Calculations on negative charge carriers (e⁻) in tetragonal GaCd$_2$CuSe$_4$ (space group I-42m, #121) with HSE06 + spin-orbit coupling yield a highest power factor over relaxation time (300 K) of 1.3 ×10¹⁰ W/(m K² s), a highest power factor over relaxation time (600 K) of 3.6 ×10¹⁰ W/(m K² s) and a highest power factor over relaxation time (900 K) of 6.5 ×10¹⁰ W/(m K² s).

Calculations on LiBeAs (space group P4/nmm) with r²SCAN + spin-orbit coupling yield a undoped Seebeck coefficient (900 K) of 10 μV/K.

With DFT (r2SCAN), we obtain for tetragonal Fe$_2$Pr$_2$O$_3$Se$_2$ (space group I4/mmm, #139) (remark: without LO-TO splitting) a top optical phonon of 481 cm⁻¹.

With HSE06 + spin-orbit coupling, we obtain for negative charge carriers (e⁻) in tetragonal TlPt$_5$As (space group P4/mmm, #123) a Seebeck coefficient at 900 K (doping 1e+18 per cm³) of -5 μV/K, a Seebeck coefficient at 900 K (doping 1e+19 per cm³) of -5 μV/K, a Seebeck coefficient at 900 K (doping 1e+20 per cm³) of -6 μV/K and a Seebeck coefficient at 900 K (doping 1e+21 per cm³) of -17 μV/K.

Calculations on SrYAgTe3 (space group Pnma) with r²SCAN+rVV10 yield an energy of formation of -1.43 eV per atom.

With r²SCAN+U, we obtain for monoclinic VYF$_7$ (space group P2$_1$/c, #14) an isochoric specific heat at 298 K of 0.678 J/(g K).

Calculations on orthorhombic barium metasilicate with DFT (r2SCAN) yield a largest shear thickness coupling k2 of 1.0 %, a largest clamped film e31f of 0.35 C/m² and a largest harvesting figure of 0.9 GPa.

Calculations on SrMg2CrN4 (space group Pmn21) with DFT (r2SCAN) (remark: signs depend on the cell's orientation) yield a piezoelectric strain coefficient (d15) of 1.2 pC/N, a piezoelectric strain coefficient (d24) of 23.1 pC/N, a piezoelectric strain coefficient (d31) of 8.6 pC/N, a piezoelectric strain coefficient (d32) of -4.0 pC/N and a piezoelectric strain coefficient (d33) of -6.2 pC/N.